| formula | case | theory | remark | result |
|---|---|---|---|---|
| MgZnO2 (Pmc2₁) with 6.25% Sb substitution for Zn (1.3×10²¹ cm⁻³) | ordered alloy, periodic array of neutral dopants, at the undoped r2SCAN lattice, site symmetry m, no spin-orbit coupling | HSE06 on r²SCAN geometries | not checked against measurements; another form is close in energy, and other methods may prefer it | calculated average energy of the dopant-induced band in the gap above E_v 1.19 eV; calculated lower edge of the impurity band (IB) in the bandgap relative to E_V 1.08 eV; calculated top of the impurity band in the band gap, measured from the valence band maximum 1.23 eV; in-gap impurity band filling 100 %; weight of the in-gap impurity states on the Sb site 24 %; proportion of the impurity-induced gap states on the antimony atom's nearest neighbours 53 % |
| GaN (P63mc) with F on 2.78% of the N sites (1.2×10²¹ cm⁻³) | periodic array of neutral dopants, at the undoped r2SCAN lattice, site symmetry m, no spin-orbit coupling | LAK on r²SCAN geometries | not checked against measurements; another form is close in energy, and other methods may prefer it | calculated average energy of the dopant-induced band in the gap above E_v 1.34 eV; calculated lower edge of the impurity band (IB) in the bandgap relative to E_V 0.99 eV; calculated top of the impurity band in the band gap, measured from the valence band maximum 1.43 eV; in-gap impurity band filling 100 %; weight of the in-gap impurity states on the F site 9 %; proportion of the impurity-induced gap states on the fluorine atom's nearest neighbours 40 % |